formula	case	functional	electron affinity [eV]
CaK2Br4	(100) surface slab, roughly 12 angstroms thick, using the ordered phase's crystallographic axes	r2SCAN	1.36